formula  case  theory  remark  binding energy to a neighbouring Mo vacancy (positive if they attract) [eV]
Ir atom occupying an Mo site in amorphous MoN  average over sites  PBEsol on r2SCAN geometries  not checked against measurements; a learned potential made the glass; only 2 sites gave a value; sites were chosen for an easy hop of the host's atom  0.35